ThZrSb in #129 / r²SCAN / net spin moment 0.00 μ_B/atom
La2NiO3F2 in #15 / r2SCAN+U / net spin moment 0.00 μ_B/atom
CsNiCuP2 in #119 / r²SCAN / net spin moment 0.00 μ_B/atom
La2SmO4I in #123 / r²SCAN (remark: 4f moments left out) / net spin moment 0.00 μ_B/atom
YScZrPbB3N in P-6m2 / GGA-PBEsol / net spin moment 0.00 μ_B/atom
Cu2Mg13O16 in #12 / r2SCAN+U+rVV10 / net spin moment 0.00 μ_B/atom
RbMnZnAs2 in #62 / r²SCAN / net spin moment 0.00 μ_B/atom
KSr15Ir8Ta8O48 in #146 / r²SCAN / net spin moment 0.00 μ_B/atom
Co3Mn2O8 in #44 / r2SCAN+U / net spin moment 0.23 μ_B/atom
Fe2RhPd in #99 / r²SCAN (remark: the magnetic order is undecided) / net spin moment 1.85 μ_B/atom
SrPbTi2O6 in #107 / r²SCAN / net spin moment 0.00 μ_B/atom
Hf2N2Po in P-4m2 / r²SCAN / net spin moment 0.00 μ_B/atom
MgHfSe3 in P6322 / r²SCAN / net spin moment 0.00 μ_B/atom
NaGdRu3Si2As in P4/nmm / r²SCAN (remark: the magnetic order is undecided) / net spin moment 0.91 μ_B/atom
PtTi4O10 in #88 / r2SCAN+U / net spin moment 0.00 μ_B/atom
LaBiO3 in R-3m / r2SCAN+U / net spin moment 0.00 μ_B/atom